First-principles data

According to DFT (r2SCAN), an H atom in an interstitial position near the boundary between orthorhombic HfO₂(100) and amorphous SiO₂ (d = 0.8 Å from interface 2 into a-SiO₂, bonding: 1 O (q = +1), 2 Hf (q = -1)) (remark: one site in one model; one charge is only metastable; the H stays a proton, with its electrons on the stack's own atoms; the same calculation in HSE06 missed its lab check) has a thermodynamic transition level (+1/0) with respect to the valence band maximum of orthorhombic HfO₂ of 5.37 eV.